Calculated properties

At the LDA on r²SCAN+rVV10 geometries level, a free-standing (01-12)-cut membrane of corundum-structured Al2O3 (R-3c) comprising 8 cationic layers (top and bottom surfaces each with 2 HF added per 24 Å², Miller indices of the 4.8 × 4.8 × 13.0 Å cell) (remark: not checked against measurements) shows an E_surf (mean of both faces, relative to the crystal and free HF at 0 K) of -1.0 J m⁻², an energy with respect to the bulk α phase (corundum, R-3c) and gas-phase HF at 0 K of -194.7 meV per cation and a reaction energy per HF taken up by the bare film (negative if exothermic) of -2.322 eV. According to optB88-vdW//rev-vdW-DF2, a (1 1 0) slab of nickel silicide Ni2Si (Pnma) (outer planes as cut: Si/Ni/Ni/Ni at depths of 0.0/0.1/0.5/0.8 Å, axes: 5.0 × 3.7 × 7.0 Å) (remark: not checked against measurements) has an E_surf of 2.0 J m⁻². According to LDA on r²SCAN+rVV10 geometries, a slab model of the tetragonal Hf0.5Zr0.5O2 (101) surface (P42/nmc, free-standing, 5 cation layers) (alternating Hf/Zr planes, NH replacing O at a coverage of 4 per 45 Å² per side, indexed to a 3.6 × 3.6 × 5.2 Å cell) (remark: not checked against measurements) has an E_surf (mean of both faces, relative to the crystal and free NH3 and H2O at 0 K) of 2.9 J m⁻², an energy above the monoclinic bulk (space group P21/c), with NH3 and H2O referenced to the free molecules at 0 K of 904.3 meV per cation, a parent-crystal ΔE vs. bulk monoclinic (P21/c) of 84.7 meV per cation and a reaction energy relative to the bare film per O replaced by NH, with NH3 consumed and H2O released (negative if favorable) of 1.033 eV. According to RPBE//rev-vdW-DF2, a (1 0 1) slab of platinum silicide PtSi (Pnma) (outer planes as cut: Si/Si/Si/Si at depths of 0.0/0.7/1.5/2.2 Å, axes: 5.7 × 3.6 × 6.0 Å) (remark: not checked against measurements) has an E_surf (at mid-range chemical potentials) of 1.8 J m⁻². According to HSE06 on r²SCAN+rVV10 geometries, an unsupported (001) nanosheet comprising 3 cationic layers of orthorhombic Pca21-ZrO2 (P ∥ c, 2 H2O(ads) per face and 1 H⁺ transferred (+ face → − face) per 27 Å² cell) (remark: not checked against measurements) has an E_surf (mean of both faces, relative to the crystal and free H2O at 0 K) of -0.1 J m⁻², a total energy referenced to the bulk monoclinic (P21/c) crystal and isolated H2O molecules at T = 0 K of 3.9 meV per cation and a parent-crystal ΔE vs. bulk monoclinic (P21/c) of 62.7 meV per cation. At the LDA on rescaled PBEsol geometries level, the (501) surface of NiAl (Pm-3m) (unreconstructed, vicinal to Al-ended (100), lowest-energy edge termination in PBEsol at midway chemical potentials, whose least coordinated atom is Al with 8 neighbours, with 0.5 fewer Al atoms per period than the crystal and its terraces would have) (remark: not checked against measurements) shows an E_surf (chemical potentials midway between the pure elements' limits) of 2.2 J m⁻². At the r²SCAN+rVV10 level, a free-standing fluorite-type CeO2 (Fm-3m) nanosheet with (111) faces and 5 cation layers (with 5 adsorbed H2O per face in a 51 Å² surface unit cell) (remark: this method missed its lab check) shows an E_surf (mean of both faces, relative to the crystal and free H2O at 0 K) of -0.3 J m⁻² and a reaction energy per H2O taken up by the bare film (negative if exothermic) of -0.861 eV. At the LDA on r²SCAN+rVV10 geometries level, an unsupported 8-cation-layer HfO2 (011) slab cleaved from the monoclinic P21/c phase (bare surfaces) (remark: not checked against measurements) shows an E_surf (mean of both faces) of 1.8 J m⁻², an E_rel (reference: bulk monoclinic P21/c) of 532.8 meV per cation and a magnitude of the vacuum-level step across the film of 0.00 eV. According to LDA on r²SCAN+rVV10 geometries, a (100)-oriented freestanding β-Ga2O3 (C2/m) film 2 cation layers thick (pristine surface, indexed using lattice parameters 12.2, 3.0 and 5.8 Å) (remark: not checked against measurements) has an E_surf (mean of both faces) of 0.7 J m⁻², an energy relative to the bulk β (C2/m) phase of 408.0 meV per cation and a magnitude of the vacuum-level step across the film of 0.00 eV. At the one-shot HSE06 on r²SCAN+rVV10 orbitals and geometries level, a free-standing (100)-oriented anatase TiO2 film (I41/amd, 6 cation layers thick) (bare surfaces) (remark: not checked against measurements) shows an E_surf (mean of both faces) of 0.7 J m⁻². At the RPBE//rev-vdW-DF2 level, a (1 0 2) slab of nickel silicide NiSi (Pnma) (outer planes as cut: Ni/Ni/Si/Ni at depths of 0.0/0.6/1.2/1.3 Å, axes: 5.2 × 3.4 × 5.6 Å) (remark: not checked against measurements) shows an E_surf (at mid-range chemical potentials) of 1.8 J m⁻². At the r²SCAN+rVV10//rev-vdW-DF2 level, a (1 0 2) slab of iridium silicide IrSi (Pnma) (outer planes as cut: Si/Ir/Si/Ir at depths of 0.0/0.1/0.4/1.0 Å, axes: 5.6 × 3.3 × 6.3 Å) (remark: not checked against measurements) shows an E_surf of 3.3 J m⁻².